Simulation summary

1. SrCaZnP2 in Cmc21: r²SCAN mean electron effective mass 0.34 m_e
2. GeO$_{2}$ in P2$_{1}$/c, no. 14: r²SCAN mean electron effective mass 0.41 m_e